{"compound": "W2MoO9", "space_group": "P4/mmm", "method": "PET-OMAD-S (machine-learned potential)", "lowest zone-center optical phonon frequency (negative if imaginary) [cm-1]": -285.8}